compound & symmetry & functional & bulk modulus K [GPa] \\
\hline
MgNi2H3 & #64 & r2SCAN & 128 \\
NaPt2AlO6 & #5 & r2SCAN+rVV10 & 72 \\
Sb2C6AsF9 & #1 & r2SCAN+rVV10 & 50 \\
FeB2 & P6/mmm & r2SCAN & 210 \\